Calculated properties

Task: estimate the r²SCAN result for Ta₂MnAl₃(11-23) in R-3m, No. 166.
Answer: work function Φ 4.36 eV